Computed values

With r2SCAN+U, we obtain for cubic MnGeF₆ (Fm-3m, #225) a net moment of 0.00 μB/atom.
Calculations on GaCr2V2S8 (Imm2) with r2SCAN yield a net moment of 0.69 μB/atom.
Calculations on orthorhombic LaEuPd₂ (Amm2, #38) with r2SCAN yield a net moment of 1.80 μB/atom.
With r2SCAN, we obtain for orthorhombic Y₅Sc₃ (Cmmm, #65) a net moment of 0.00 μB/atom.